Simulation summary

- arsenic trifluoride (#33): r2SCAN net magnetization 0.00 μ_B/atom
- YGe₂Br₆F (#187): r2SCAN+rVV10 net magnetization 0.00 μ_B/atom